DFT results

r²SCAN gives NaLiFe₂F₆ (space group Pc, no. 7) a largest atomic moment of 3.41 μB, a magnetisation of 0.00 T and a lead of parallel spins over the best other order of -31 meV per magnetic atom.
r²SCAN gives Sr₂TmNbO₆ (space group Imm2, no. 44) (remark: 4f moments left out) a net magnetic moment of 0.0 μB per atom.
r2SCAN+rVV10 predicts that LiSbS₂ (space group C2/c, no. 15) has a density of 3.81 g/cm³, an energy above competing phases of 10 meV/atom and a cohesive energy of 3.43 eV/atom.
Experiment gives CdIn2Se4 (phase not stated) a band gap of 1.55 eV (298 K). HSE06 gives CdIn₂Se₄ (space group I4̄2m, no. 121) a calculated band gap of 1.7 eV.
r²SCAN predicts that ScNiAs (space group Pnma, no. 62) has a volume of 15 Å³ per atom.
In the lab, Lu2Hf2O7 (disordered fluorite, Fm-3m) shows a density of 9.4 g/cm³ (approximate value). r²SCAN gives Lu2Hf2O7 (space group P1) a density of 10.02 g/cm³, an energy above competing phases of 38 meV/atom and a cohesive energy of 7.56 eV/atom.
r²SCAN gives Y6Ni2In (space group Immm) a formation energy of -0.4 eV per atom.
PBE gives Be₃Cd₂Si₅P₁₀ (space group C2, no. 5) a volume of 19 Å³ per atom.
r²SCAN gives Ta3Ni3BeB2 (space group P-62m) a bulk modulus of 261 GPa.
PBE gives LaRhTe (space group Pnma, no. 62) a volume of 25 Å³ per atom.
r²SCAN gives Li₄Mo₅O₁₀ (space group P1̄, no. 2) a largest atomic moment of 1.10 μB, a magnetisation of 0.00 T and a lead of parallel spins over the best other order of -41 meV per magnetic atom.
HSEsol predicts that CsBaBr₃ (space group R3c, no. 161) has a formation energy of -2.2 eV per atom.
r2SCAN+rVV10 gives Cs₂RbAu(N₃)₂ (space group C2/m, no. 12) a formation energy of -0.2 eV per atom.
r2SCAN+rVV10 predicts that Cu₂SnBr₆ (space group C2/m, no. 12) has a formation energy of -0.5 eV per atom.
r2SCAN+U gives LiCr2F6 (space group P42nm) a largest altermagnetic splitting of 0.05 eV, a mean altermagnetic splitting of 0.017 eV and a lead of the best altermagnetic order over the best other of 1.1 meV per magnetic atom.
r²SCAN gives Pr₂NiTiO₆ (space group P2₁/c, no. 14) (remark: 4f moments left out) a largest atomic moment of 1.63 μB, a magnetisation of 0.00 T and a lead of parallel spins over the best other order of -11 meV per magnetic atom.
DD-r2SCANH predicts that LiAlSi₄O₁₀ (space group P2, no. 3) has an excess of the least direct gap over the band gap by DD-r2SCANH of 0.19 eV.
As measured, TaSe2 (α) has a density of 8.6 g/cm³. PBE gives TaSe₂ (space group Pnma, no. 62) a density of 9.55 g/cm³, an energy above competing phases of 422 meV/atom, a cohesive energy of 4.86 eV/atom and a states at Fermi level of 0.55 per eV per atom.
r2SCAN+rVV10 predicts that Pb₂P₂Se₆ (space group P2₁/c, no. 14) has a net magnetic moment of 0.0 μB per atom.
r2SCAN+rVV10 gives CsRbV₂H₆ (space group P6̄m2, no. 187) a formation energy of -0.3 eV per atom.
G0W0 with the Bethe-Salpeter equation (from r2SCAN) gives CsBrCl₂ (space group Pnma, no. 62) a calculated optical gap by G0W0 and the Bethe-Salpeter equation of 3.03 eV, an energy of the lowest direct exciton by G0W0 and the Bethe-Salpeter equation of 3.08 eV and a calculated binding energy of the exciton that the optical gap counts of 2.43 eV.
r²SCAN gives Mn₃Cu₃SbAs₂ (space group P6̄2m, no. 189) a formation energy of -0.1 eV per atom.
r²SCAN gives Ac2O2S (space group P-3m1) a formation energy of -3.4 eV per atom.
r²SCAN predicts that TiVP (space group Pnma) has a shear modulus of 126 GPa and a Young's modulus of 311 GPa.